Computed values

r2SCAN+rVV10 gives a C atom (in C3H9Si; bonded to 3 H and Si; one of 3 alike) of reacted SiMe3Cl (split into C3H9Si (on O) and Cl (with no bond to the surface)) on amorphous Ta2O5 with 4.7 OH per nm² (coverage 0.79 per nm²) (remark: one small patch, and a learned potential made the glass; the surface is metastable, as it has a lower form; other products may be lower) a bond length C-H of 1.09 Å, a bond length C-Si of 1.86 Å and a height above the adsorbate-free surface's top heavy atom of 0.5 Å. HSE06 gives the Ga_Si–Zr_Si complex in α-quartz SiO2 (total spin moment of 2 μB in the +1 charge state and 1 μB in the 0 charge state, with a metastable structure in the 0 charge state) (remark: it has rearranged away from the named sites; the same atoms are lower as another defect; such energies were too low in their lab check) a vertical emission energy if radiative (electron capture at charge +1) of 4.59 eV and a vertical photoionization energy (hole release from charge +1) of 3.23 eV. HSE06 on r2SCAN geometries gives an Rh atom dissolved interstitially in amorphous Ta2O5 (q = 0, average of the lowest-energy sites of the cells) (remark: not checked against measurements; a learned potential made the glass) a solution energy (against a free Rh atom) of -2.23 eV. detailed balance with unit sticking on RPBE//rev-vdW-DF2 predicts that adsorbed Al(CH3CH(CH2)CH3)Cl2 on the mixed Al–Ru-terminated (110) facet of RuAl (remark: the same calculation in rev-vdW-DF2 missed its lab check on binding energies) has a log10 of the desorption rate constant in s⁻¹ (200 °C) of 8.5, a log10 of the desorption rate constant in s⁻¹ (300 °C) of 10.2 and a log10 of the desorption rate constant in s⁻¹ (400 °C) of 11.4. PBEsol on HSE06 geometries predicts that the Mg_Hf–Cu_i complex in m-HfO2 (charge 0, spin 1/2, about C1 symmetry, nucleus: Hf with 7 O at 2.07 to 2.22 Å and 1 Cu at 2.65 Å, 2.65 Å from the atom with the most spin) has a net spin on the atom (in its Voronoi cell) of -0.004 electrons. DD-RSH-CAM predicts that Sb_Al in Al3 Ga1 P4 [P-43m] (ordered alloy) (remark: a charge may not be stable) has a transition level above valence band (0/-1) of 2.46 eV and a transition level below conduction band (0/-1) of 0.01 eV. HSE06 predicts that interstitial H near the interface of HfO2 on GaN(0001) (1.1 Å into the amorphous HfO2 from interface 1, the Ga face, (0001), of GaN against HfO2, bonded to 1 O at charge +1, bonded to 1 Ga + 1 Hf at charge -1) (remark: one site in one model; a metastable level; the H stays a proton, with its electrons on the stack's own atoms; its depth differs with its charge; this method missed its lab check; includes rebonding) has a vertical level above valence band of GaN (charge -1 to 0) of 0.03 eV, a relaxation energy after the vertical transition (charge -1 to 0) of 1.63 eV and a mass-weighted displacement ΔQ between the charge states (0/-1) of 11.6 amu^½ Å. HISS gives V_Ga near the interface of pseudomorphic Al0.5Ga0.5N on GaN(0001) (depth 6.2 Å in GaN, interface 1 = Ga-polar (0001) GaN meeting Al0.5Ga0.5N, 4 N nearest neighbours) (remark: one site in one model; a metastable level in HSE06; a broken-symmetry spin state; the same calculation in HSE06 missed its lab check) a transition level above valence band of GaN (+1/0) of 1.27 eV. HSE06 on r2SCAN geometries gives β-Ga2O3 (C2/m) with Mn on 8.33% of the Ga sites (3.2×10²¹ cm⁻³) (periodic array of neutral dopants, site beside 6 O, at the undoped r2SCAN lattice, site symmetry m, no spin-orbit coupling) (remark: not checked against measurements; another form is close in energy, and other methods may prefer it) a mean energy of the lowest minority-spin Mn d level in the conduction band (above the valence band edge) of 6.05 eV, a bottom of the lowest minority-spin Mn d level in the conduction band (above the valence band edge) of 5.74 eV, a top of the lowest minority-spin Mn d level in the conduction band (above the valence band edge) of 6.64 eV, a filling of the lowest minority-spin Mn d level in the conduction band of 0.0 % and a share on Mn of the lowest minority-spin Mn d level in the conduction band of 82 %. rev-vdW-DF2 on r2SCAN+rVV10 geometries predicts that one Pt atom on free-standing monolayer 1H-MoS2 with two S vacancies, one in each face and as close as they can be, at 2% biaxial tension (remark: not checked against measurements; the top is a crossing of two electronic states; leaving the opening costs more) has a barrier to pass through the sheet from where it lands of 1.48 eV. r2SCAN predicts that interstitial N next to a vacancy of Ta in Al3Ta [I4/mmm] (D022 structure) has a relaxation volume (256-site supercell) of -0.1 Å³, a distance from the defect atom to the nearest Al atom of 1.94 Å, a distance from the N defect atom to the center of the vacant site of 1.75 Å and a Bader charge of the N defect atom of -2.71 e. DD-RSH-CAM predicts that Ce_Hf in Hf1 O4 Zr1 [Cmmm] (remark: this charge state isn't settled) has a distance from the Ce atom to its nearest neighbour, O (charge +2) of 2.09 Å, a displacement of the Ce atom from the lattice site (charge +2) of 0.51 Å, a distance from the Ce atom to its nearest neighbour, O (charge +1) of 2.12 Å, a displacement of the Ce atom from the lattice site (charge +1) of 0.20 Å, a distance from the Ce atom to its nearest neighbour, O (charge 0) of 2.20 Å and a displacement of the Ce atom from the lattice site (charge 0) of 0.00 Å.